First-principles data

PBEsol run on VMn (space group Pm-3m), +5.4% shear strain between [001] and [110] finished: calculated band gap = 0.0 eV
PBE0@PBE run on Al2S3 (space group Cc), on the lattice of Al2Se3 finished: calculated smallest direct gap = 4.378 eV [measured: unstrained Al2S3 (P61): band gap = 4.1 eV]
PW91 run on CuAu-ordered Ga2AsSb, -1% uniaxial strain along [001] finished: energy relative to the unstrained cell = 0.539 meV/atom, uniaxial stress, positive in tension = -0.609 GPa
HSE06 run on Bi2GaSbTe6, 2D sheet, on the lattice of Bi2InSbTe6 finished: electron affinity = 4.3 eV
PBE run on CuPt-ordered GaAlAs2, +1.5% uniaxial strain along [1-100] finished: lattice constant a = 4.110 Å, lattice constant c = 19.87 Å, density = 4.269 g/cm³, mean distance to the nearest neighbour = 2.490 Å, shortest distance from Ga to its first shell of neighbours = 2.501 Å, longest distance from Ga to its first shell of neighbours = 2.513 Å
r2SCAN run on PtSe2, 2D sheet, +3% biaxial strain in its plane finished: ionization potential = 6.0 eV
rSCAN run on CaMnN2 (space group P63/mmc), no spin finished: density of states within about 0.4 eV of the Fermi level = 0.972 states/eV per atom
LDA run on ScZnAlO4 (space group R3m), +1.5% biaxial strain in the (0001) plane, other dimensions held finished: energy relative to the unstrained cell = 6.023 meV/atom, mean in-plane stress, positive in tension = 6.363 GPa
TPSS run on Mo3W5N8 (space group C2/m) finished: calculated band gap = 0.0 eV
PET-OMat-S (machine-learned potential) run on Ta2Nb2MoWN6 (space group P-6) finished: formation energy = -0.8 eV/atom
PBEsol run on MgCdZn2O4 (space group P3m1) finished: lattice constant a = 3.316 Å, lattice constant c = 10.82 Å, density = 5.343 g/cm³, mean distance to the nearest neighbour = 1.991 Å
PBE run on Ge3SiO8 (space group P2), +0.5% biaxial strain in the (001) plane (remark: doubtful) finished: hole mass (harmonic mean over directions) = 0.922 m_e
HSE06@PBE run on cubic antiperovskite Na3OBr finished: calculated smallest direct gap = 3.358 eV
LDA run on Na3LiS4 (space group P-3m1) finished: volume = 19 Å³/atom
HSE06@PBE run on Pb2ZrSnO6 (space group R3m), -0.75% uniaxial strain along [0001] finished: calculated band gap = 4.4 eV
vdW-DF-C09 run on Sr2SbVO6 (space group Pm), +2% uniaxial strain along [100] finished: magnetic moment = 0.1 μB/atom
SevenNet-l3i5 (machine-learned potential) run on Ca4PtO6 (space group R-3c) finished: formation energy = -2.3 eV/atom
rigid-ion Morse (force field) run on cubic BaSnO3 (space group Pm-3m), +3% biaxial strain in the (111) plane finished: energy relative to the unstrained cell = 23.38 meV/atom, mean in-plane stress, positive in tension = 8.499 GPa
HSEsol run on Cu2GaVSe4 (space group I-4) finished: calculated band gap = 1.7 eV
GW (G0W0@PBEsol) run on NaBiO3 (space group R3c) finished: calculated band gap = 1.4 eV [measured: NaBiO3 (R-3): band gap = 2.6 eV]
PBE+D3(BJ) run on SrHgPBr (space group Pmm2), +1% uniaxial strain along [010] finished: volume = 30 Å³/atom
LDA run on cubic WO3, +1.2% uniaxial strain along [111] finished: calculated band gap = 0.5 eV [measured: unstrained WO3 (γ, monoclinic I): band gap = 2.6 eV (298 K)]
PBEsol run on L12 PdCu3 finished: density of states within about 0.2 eV of the Fermi level = 0.398 states/eV per atom, mean Fermi velocity = 6.746 10⁵ m/s
PBEsol run on TaW2N3 (space group P-6m2), +2% uniaxial strain along [0001], other dimensions held finished: mean distance to the nearest neighbour = 2.200 Å, shortest distance from N to its first shell of neighbours = 2.173 Å, longest distance from N to its first shell of neighbours = 2.253 Å